Computed values

We ran optPBE-vdW on rhombohedral cesium hexafluorouranate(V) (space group R-3, no. 148) and found that its bulk modulus is 17 GPa.
When tetragonal Hg2Pb3S5 (space group I4/mmm, no. 139) is calculated with GGA-PBEsol, the bulk modulus is 61 GPa.
We ran SevenNet-0 (machine-learned potential) on rhombohedral WYbMg2O6 (space group R3, no. 146) and found that its bulk modulus is 135 GPa.
When monoclinic Rh4TiHf3Ge4 (space group Pm, no. 6) is calculated with PET-OMat-S (machine-learned potential), the bulk modulus is 169 GPa.
When orthorhombic HgBeGe2As4 (space group Ama2, no. 40) is calculated with PET-OMAD-S (machine-learned potential), the bulk modulus is 64 GPa.
We ran MACE-MPA-0 (machine-learned potential) on tetragonal InMoHf2 (space group P4/mmm, no. 123) and found that its bulk modulus is 143 GPa.
When tetragonal aluminium telluride (space group I41md, no. 109) is calculated with GGA-PBEsol, the bulk modulus is 19 GPa.
When Ni2CuSn (space group P4/mmm) is calculated with PET-OMat-S (machine-learned potential), the bulk modulus is 147 GPa.
When hexagonal AlGaRh2V2 (space group P-6m2, no. 187) is calculated with GGA-PBEsol, the bulk modulus is 202 GPa.
We ran MACE-MPA-0 (machine-learned potential) on Mg2Zn3O5 (space group Imm2) and found that its bulk modulus is 123 GPa.
When cubic platinum (space group Fm-3m, no. 225) is calculated with GGA-PBEsol, the bulk modulus is 290 GPa. Measurements on Pt (Fm-3m) find a bulk modulus of 282.7 GPa (fcc, 298 K, derived from single-crystal elastic constants).
We ran EAM (force field) on Pt2Pd2Fe5 (space group C2/m) and found that its bulk modulus is 175 GPa.